Calculated properties

[r2SCAN-D4//ωB97X-D3(BJ)] TaO2 + I channel of gas-phase TaO2I dissociation (remark: not checked against measurements): bond dissociation energy at 0 K = 3.19 eV
[PBE0-D3(BJ)//ωB97X-D3(BJ)] the gas-phase dissociation HfMeCl2 → HfMeCl + Cl (remark: not checked against measurements): bond dissociation energy at 0 K = 5.33 eV
[B2GP-PLYP-D3(BJ)//ωB97X-D3(BJ)] gas-phase dissociation TiMeF2 → TiF2 + CH3 (remark: not checked against measurements): bond dissociation energy at 0 K = 2.71 eV
[B2GP-PLYP-D3(BJ)//ωB97X-D3(BJ)] gas-phase dissociation Hdmpd → (CH3)2CCHC(CH2)2 + H, parent molecule: 2,4-dimethyl-1,3-pentadiene (remark: not checked against measurements): bond dissociation energy at 0 K = 3.73 eV